According to PET-OMat-S (machine-learned potential), the (100) face of YbAg2Si2 in I4/mmm, no. 139 (4.1 Å film) has an E_surf of 1.14 J/m^2.
According to r²SCAN+rVV10, an iron atom occupying a gallium lattice site in chalcopyrite copper thiogallate in I-42d, no. 122 (1 in 8) has a net spin magnetisation per cell of 5 μ_B and a largest on-site spin moment of 3.581 μ_B.
According to PBEsol+D3(BJ), a neutral Ge interstitial in Sr3GeO in Imma (30-atom cell, from the pure elements) (remark: doubtful: it includes the strain energy of another functional's geometry) has an E_form of 0.88 eV.
At the r²SCAN+rVV10 level, a barium atom occupying a lanthanum lattice site in NaLaC2O6 in Pmc21, no. 26 (1 in 4) shows a net spin magnetisation per cell of 1 μ_B and a largest on-site spin moment of 0.110 μ_B.
According to OFR2, neutral interstitial cadmium in TlCdSb in Pnma, no. 62 (24-atom cell) has a density of states within about 0.4 eV of the Fermi energy of 0.257 states/eV per atom.
According to r2SCAN meta-GGA, the (101) surface of VSn2 in I4/mcm (4.1 Å film) has an average nearest-neighbor distance ⟨dNN⟩ of 2.460 Å, a slab thickness d between the centres of the outermost atoms of 2.431 Å and a minimum interatomic distance of 2.058 Å.
According to DFT (PBEsol), a (100)-oriented slab of CoPt2Ni (about 9 Å thick ({110} on the underlying tetragonal axes)) has a WF of 5.32 eV.
According to DFT (PBEsol), an yttrium atom occupying a lanthanum lattice site in LaNi2O4 in C2/c, no. 15 (1 in 4) (remark: doubtful: it relaxed to a cell whose proportions differ from the given one's by over 8%) has a density of states within about 0.4 eV of the Fermi energy of 0.597 states/eV per atom, a spin polarisation in the vicinity of the Fermi level of -49.66 %, a net spin magnetisation per cell of 3.998 μ_B and a largest on-site spin moment of 0.417 μ_B.
According to HISS, the (110) face of LiMnF4 in P21/c, no. 14 (8.5 Å film) has a largest on-site spin moment of 3.477 μ_B.
According to DFT-LDA, a neutral titanium vacancy defect (16-fold site) in Ti7Al6 in R-3m, no. 166 (52-atom cell) has a density of states within about 0.4 eV of the Fermi energy of 0.868 states/eV per atom.
According to PET-OMAD-S (machine-learned potential), a neutral interstitial hydrogen atom in defect chalcopyrite mercury gallium sulfide in I-4, no. 82 (35-atom cell, from the pure elements) has an E_form of 0.39 eV.
According to MACE-MPA-0 (machine-learned potential), a platinum atom occupying a boron lattice site in CuBS2 in I-42d, no. 122 (1 in 8) has a substitution energy E_sub of 1.17 eV.
At the DFT (PBEsol) level, the (100) surface of Ni6SiS2 in I4mm (6.9 Å film) shows an E_surf of 1.39 J/m^2.
At the r2SCAN meta-GGA level, Fe7Co5Ni2 in P4/mmm shows a density of states within about 0.4 eV of the Fermi energy of 0.678 states/eV per atom, a spin polarisation in the vicinity of the Fermi level of -59.68 % and a largest on-site spin moment of 3.167 μ_B.
According to WC, SC16 gallium monoarsenide (remark: doubtful: it includes the strain energy of another functional's geometry) has an enthalpy of formation of -0.21 eV per atom. When GaAs (F-43m) is measured, the formation enthalpy is -71 kJ/mol (298 K).
At the optB86b-vdW+U level, the (11-20) face of FrCrSe2 in R-3m, no. 166 (3.9 Å film) shows a magnetic moment per atom of 0.75 μ_B/atom.
At the PBEsol+SOC level, Ca5Ir3S6O6 in P-62m, no. 189 shows a density of states within about 0.4 eV of the Fermi energy of 0.527 states/eV per atom, a largest on-site spin moment of 0.401 μ_B and a largest orbital moment magnitude on any atom of 0.164 μ_B.
At the DFT-LDA level, the (110) face of Nb2Rh3Zn in P4/mmm, no. 123 (6.1 Å film) (remark: doubtful: it includes the strain energy of another functional's geometry) shows an E_surf of 2.70 J/m^2.
According to HSE06 hybrid DFT, the (001) face of CaPtSi in P213, no. 198 (12.6 Å film) has a calculated band-gap energy of 0.00 eV.
According to HISS+SOC, yttrium(II) oxide in R-3m, no. 166 has a calculated band-gap energy of 0.00 eV.
At the r²SCAN+D3(BJ) level, an atomically thin sheet of HfNbSn2S8 in Pm, no. 6 (2 layers) (remark: doubtful) shows a WF of 5.77 eV.
According to r2SCAN meta-GGA, the (010) face of Mg2ZrO4 in C2/m, no. 12 (6.6 Å film) has an E_surf of 1.33 J/m^2.
At the r2SCAN meta-GGA level, InCu5 in Pm, no. 6 shows a density of states within about 0.4 eV of the Fermi energy of 0.295 states/eV per atom.
According to HSE06 hybrid DFT, the (110) surface of Mg4Sn3 in Immm (7.9 Å film) has a calculated band-gap energy of 0.00 eV.
According to WC, the (100) face of Co3Ag2Al in C2/m, no. 12 (4.1 Å film) has a magnetic moment per atom of 0.82 μ_B/atom.
According to HSE06 hybrid DFT, a neutral interstitial hydrogen atom in monazite lanthanum(III) phosphate (24-atom cell) has a calculated largest spacing between adjacent energy levels near the Fermi level of 4.476 eV, a calculated gap between the highest occupied and lowest unoccupied levels of 2.228 eV, a net spin magnetisation per cell of 1 μ_B and a largest on-site spin moment of 0.136 μ_B. In the lab, undoped LaPO4 (P21/c) shows a band gap of 8.7 eV.
At the optPBE-vdW level, Se substituting for Te in PdTeI in P42/mmc (1 in 8) shows a substitution energy E_sub of 0.13 eV.
According to SCAN+rVV10, the (100) face of HfTiB4 in I-4m2, no. 119 (9.5 Å film) (remark: doubtful: it includes the strain energy of another functional's geometry) has an E_surf of 4.00 J/m^2.
At the PBEsol+DMFT level, the (010) face of CoAu5In4 in Cm, no. 8 (4.4 Å film) shows a maximum PM-phase persistent d-shell moment of 0.691 μ_B, a max. instantaneous d moment of 1.516 μ_B and an effective mass enhancement of 1.430.
At the HSE06 hybrid DFT level, WHfTeS3 in Cm, no. 8 (remark: doubtful: it includes the strain energy of another functional's geometry) shows an alloy formation enthalpy from the Cm parent compounds WHfTe4 and WHfS4 of 8.450 meV atom⁻¹.
At the HISS level, ScSeS in P-1 shows a calculated band-gap energy of 2.44 eV.
At the vdW-DF-C09 level, the (110) face of RbKMnF6 in F-43m, no. 216 (5.9 Å film) shows a largest on-site spin moment of 2.595 μ_B.